Computed values

DFT-LDA run on AgCl4Rb3 [#221] finished: formation energy from the elements = -1.59 eV/atom
vdW-DF2 run on HfSiTa [#46] finished: formation energy from the elements = -0.42 eV/atom
PET-MAD-S 1.6 (machine-learned potential) run on ordered Sc0.25Ga0.25Al0.5N [#160] finished: formation energy from the elements = -1.30 eV/atom
DFT (PBE) run on CNb2Sn MAX phase finished: formation energy from the elements = -0.50 eV/atom